Calculated properties

monoclinic Ga4PAsBiSb [Cm, No. 8], 2 + 2 superlattice by DFT (r2SCAN) (remark: doubtful: the k-mesh, or the interpolation on it, may be too coarse) => density of states within about 0.4 eV of the Fermi level 0.057 states/eV per atom